Formula; System; Functional; Remark; Result
polar Pca2₁ phase of HfO₂ with 3.12 cat.% Sr and 6.25 cat.% Nb; stress-free, one quasi-random Hf29Nb2SrO64 cell, single domain, axis 1 the long one and 3 along the polarization as counted from fluorite; r2SCAN; not checked against measurements; "C44 92 GPa; C55 87 GPa; C66 129 GPa"
amorphous In-Ga-Zn-O (In:Ga:Zn = 5:1:6); "O atom (bonded to 2 In and 1 Zn; to 3 In and 1 Zn without the defect; 2.70 Å from the defect) at an O vacancy (charge +2; the missing O was bonded to 2 In and 2 Zn; nearest metals Zn at 2.1 Å, In at 2.2 Å, In at 2.3 Å, Zn at 2.4 Å and Zn at 3.2 Å)"; r2SCAN; "not checked against measurements; a learned potential made the glass; without the cell's charged background, about 0.2 eV higher per unit of positive charge; with the core hole its sign may differ"; "O 1s binding energy shift in the initial-state approximation, relative to the O mean in the pristine film 0.14 eV; ΔEB(O 1s, initial state) with respect to the same site in the defect-free cell -0.11 eV"